TiCo3Al2 intermetallic (P-3m1, no. 164) / DFT-r2SCAN / net moment: 0.17 μB per atom
LuInSi2O7 (C2, no. 5) / DFT-PBEsol / theoretical smallest direct gap: 3.261 eV
PtNi3Si4 (Pmc21), -1% uniaxial strain along [100] / DFT-PBE / lattice constant a: 3.356 Å / lattice constant b: 11.55 Å / lattice constant c: 5.350 Å / density: 7.747 g/cm³ / mean distance to the nearest neighbour: 2.318 Å / shortest distance from Ni to its first shell of neighbours: 2.288 Å
Cd4ZnHgTe6 (Pm), +2.25% uniaxial strain along [010] / r2SCAN+D3(BJ) / mean electron mass: 0.07 electron masses
NaZn2BO3F2 (C2, no. 5), at 5 GPa / SevenNet-0 (machine-learned potential) / volume: 11.0 Å³ per atom
Th2In intermetallic (I4/mcm, no. 140) / DFT-r2SCAN / density of states within about 0.2 eV of the Fermi level: 0.966 states/eV per atom
InCuGa2O4 (indium copper gallium oxide) (P-6m2, no. 187) / DFT-PBE (remark: without LO-TO splitting) / top optical phonon: 682 cm⁻¹
zinc-blende hafnium(IV) carbide / HSEsol / theoretical smallest direct gap: 0.880 eV